scalar-relativistic ωB97M-V gives the technetium–cesium neutral-atom pair in isolation (lowest electronic state found, relative to the separate atoms) (remark: not checked against measurements) an interaction energy (2.4 Å apart) of 0.247 eV and an interaction energy (2.6 Å apart) of -0.230 eV.
RPBE gives hexagonal Ni3Sn (remark: not checked against measurements) a squared Drude plasma energy (along a) of 9.58 eV² and a squared Drude plasma energy (along c) of 24.0 eV².
rev-vdW-DF2 predicts that Ir(111) with adsorbed IrF2 has a net Bader charge on the adsorbate of -0.25 e, a work function change on adsorption (one adsorbate per 1.03 nm²) of 0.92 eV and a highest harmonic wavenumber of the adsorbate of 588 cm-1.
r2SCAN+rVV10 gives the reaction TaCl5 → TaCl4* + Cl* at a full inhibitor layer of (dimethylamino)trimethylsilane (bound by SiMe3(NMe2) → SiC5H14N* + ½ H2; 2.0 per nm²), less one molecule per cell, on clean molybdenum (110) surface (1.54 nm² cell) (remark: not checked against measurements) a transition-state energy (relative to the separated reactants) of -4.92 eV, an activation barrier (from the adsorbed state) of 0.02 eV and a reaction energy (from the separated reactants to the adsorbed products) of -4.97 eV.
r2SCAN-D4//ωB97X-D3(BJ) predicts that CF⁺ formation from an isolated C2F2 molecule (e⁻ + C2F2 → CF + CF⁺ + 2e⁻) (parent molecule: difluoroacetylene) has a thermochemical threshold energy at 0 K of 14.34 eV.
rev-vdW-DF2 predicts that inward C diffusion at Nb(110) (1.6 C atoms/nm², from its most stable site up to 2.15 Å deep to that 2.15 to 4.3 Å deep) has an overall barrier (without zero-point energy) of 1.72 eV, a zero-point correction to the barrier of -0.03 eV and a rate prefactor (300 °C) of 8.8e+12 s⁻¹.
r2SCAN+rVV10 predicts that a (010)-oriented freestanding β-Ga2O3 (C2/m) film 10 cation layers thick (indexed on a 12.2 × 3.0 × 5.8 Å cell, with 2 NH3 taken up on each face per 69 Å² cell) (remark: not checked against measurements) has a surface energy (mean of both faces, relative to the crystal and free NH3 at 0 K) of 0.88 J/m2, an energy relative to the bulk β (C2/m) phase and free NH3 at 0 K of 189.8 meV per cation and an energy change from the bare film (per NH3 taken up, negative if favorable) of -1.945 eV.
rev-vdW-DF2 predicts that the reaction SiHCl2(a) → SiCl2(a) + H(a) on RhSi(011) in the MnP structure with Si termination (axes b < a < c) (remark: not checked against measurements) has a reaction energy (each species adsorbed separately) of -0.15 eV.
PBE0-D3(BJ)//ωB97X-D3(BJ) predicts that gaseous BiMe3 (name: trimethylbismuth) (remark: not checked against measurements) has a vertical ionization energy of 8.30 eV.
DFT-r2SCAN gives MoIr3 in P63/mmc (r2SCAN structure) a mean Fermi velocity of 5.76 ×10⁵ m/s.
optB88-vdW//rev-vdW-DF2 gives cyclo-CCHCHCHCH adsorbed on the Al/Ni-terminated NiAl(110) surface (remark: the same calculation in rev-vdW-DF2 missed its lab check) a formation energy (against CH4(g) and H2(g)) of 6.01 eV.
LAK on r2SCAN geometries predicts that an O atom (bonded to 1 In and 3 Zn; 3.95 Å from the defect) at interstitial H (charge +1; as a hydroxyl; nearest metals Zn at 2.5 Å, Zn at 2.5 Å, Zn at 2.5 Å, Zn at 2.6 Å and Zn at 2.7 Å) in amorphous ternary oxide containing indium and zinc in a mole ratio of 1 to 5 (remark: such values missed their lab check; a learned potential made the glass; the sign means little, as η is near 1) has a quadrupole coupling C_Q of ¹⁷O of -1.51 MHz.
harmonic transition-state theory on optB88-vdW//rev-vdW-DF2 gives cyclo[CH(SiH3)CHCHCHCH]* → cyclo[CH(SiH2)CHCHCHCH]* + H* on Si-terminated tetragonal MoSi2(112) (remark: the same calculation in rev-vdW-DF2 missed its lab check on barriers; the surface itself rearranges) a log10 of the backward rate constant in s⁻¹ (300 °C, per site at unit coverages) of -2.7.
CCSD(T)//ωB97X-D3(BJ) gives gaseous GeMeF (name: fluoro(methyl)germanium) (remark: not checked against measurements) a vertical ionization energy of 9.41 eV, an adiabatic ionization energy of 9.11 eV, a vertical electron affinity of 0.52 eV, an adiabatic electron affinity of 0.62 eV and an anion vertical detachment energy of 0.76 eV.
B2GP-PLYP-D3(BJ)//ωB97X-D3(BJ) predicts that the gas-phase ion-pair formation e⁻ + LaH(OMe)2 → La(OMe)2⁺ + H⁻ + e⁻ (remark: not checked against measurements) has a thermochemical threshold energy at 0 K of 6.94 eV.
DFT-r2SCAN predicts that polar orthorhombic (Pca21) ZrO2 with Co on 6.25% of the cation sites and compensating vacancies on 3.12% of the O sites (stress-free, one quasi-random Zr30Co2O62 cell, uniform polarization reversal through the tetragonal structure) (remark: not checked against measurements; probably an upper bound) has a switching barrier of 24.1 meV per formula unit.
transition-state theory on r2SCAN+rVV10 predicts that the reaction Si-O + H2O → Si-OH + H-O of one molecule with one Si-O bond in OSG (SiCOH) with one methyl group per three Si atoms (modeled as Si30C10O55H30) (at one 1.6 Å bond picked as typical, with the attacked Si bonded to 4 O, and the leaving O to 2 Si at an angle of 164° to the bond) (remark: not checked against measurements; the glass is a bond-switching model; may be several orders of magnitude too high; a higher saddle may lie on the way; no tunnelling or back reaction) has a log10 of the rate constant in s⁻¹ (once the molecule is beside the bond, 25 °C) of -20.3 and a log10 of the rate per bond in s⁻¹ (in equilibrium with the gas at 1 bar, 25 °C) of -21.7.
rev-vdW-DF2//r2SCAN+rVV10 predicts that the reaction butanal → C4H8O(H)* (in which the surface's Si-H bond parts, with what it took from the surface in brackets) on H-terminated Si(100)-(2×1), one H per surface dimer atom (1.18 nm² cell) (remark: not checked against measurements) has a reaction energy (from the separated reactants to the adsorbed products, with the surface annealed) of -1.77 eV.
r2SCAN+rVV10 predicts that the reaction N(surface) + 3 HF(g) → 3 F(surface) + NH3(g) on initially bare TiN(100), after replacing 5.6 N per nm² by 3 F each (0.71 nm² cell) (remark: not checked against measurements; a rebuilt layer, which a real surface needn't reach) has a mean reaction energy (from zero up to this coverage) of -3.83 eV and a mean reaction energy (from 2.8 per nm² up to this coverage) of -4.19 eV.
CCSD(T)//ωB97X-D3(BJ) gives the gas-phase reaction Ga(allyl) → Ga + allyl (remark: not checked against measurements) a bond dissociation energy at 0 K of 2.27 eV.
PBEsol (partly with r2SCAN force constants) + T-matrix and Boltzmann transport gives a boron-on-zinc substitution in B4 zinc oxide (charge state +1, free-carrier scattering neglected, defect concentration 1 × 10²⁰ cm⁻³) (remark: the same calculation in r2SCAN missed its lab check on dopants that give free carriers; the longest shear waves are probably too slow) a mean phonon-defect scattering rate from the mass change alone (0.5 THz) of 0.0085 ns⁻¹ and a mean phonon-defect scattering rate from the mass change alone (1 THz) of 0.12 ns⁻¹.
DFT-r2SCAN gives lanthanum-doped Hf0.5Zr0.5O2 in the polar Pca2_1 phase, La on 6.25% of cation sites with compensating V_O on 1.56% of O sites ((001) film at +2% biaxial strain, one quasi-random Hf15Zr15La2O63 cell, uniform polarization reversal with oxygen crossing the cation planes, through Pbcm) (remark: not checked against measurements) a switching barrier of 162.9 meV per formula unit, an energy of the reversed state relative to the start, with the dopants left in place of 8.0 meV per formula unit and a spontaneous polarization (half the charge switched along c) of 71.2 μC/cm².
r2SCAN ΔSCF on r2SCAN+rVV10 geometries gives an Al atom (in C2H7AlN; bonded to N and C, and to 2 N of the surface) of the adsorbed product of the step N-AlEt2* + NH3 → N-AlEt(NH2)* + C2H6 (earlier: AlEt3 monomer binds at N-H and loses Et as C2H6) on NH2/H-terminated AlN(10-10) (one NH2 on each top-layer Al, one H on each top-layer N) (coverage 1.08 per nm²) (remark: not checked against measurements; the product may have lower forms) a core-level Al 2p3/2 binding-energy shift (relative to Al bonded to 3 C in gaseous AlEt3) of -1.66 eV, an initial-state part of the Al 2p3/2 shift (relative to Al bonded to 3 C in gaseous AlEt3) of -0.44 eV and a final-state (screening) part of the Al 2p3/2 shift (relative to Al bonded to 3 C in gaseous AlEt3) of -1.22 eV.
rev-vdW-DF2 predicts that Al(CH3)3 adsorbed on Al-terminated θ-CuAl2(001) precovered with 1.6 acac per nm² (1.83 nm² cell, acac: acetylacetonate) (remark: this method missed its lab check on clean surfaces; the surface itself rearranges) has an adsorption energy (negative if bound) of -1.05 eV.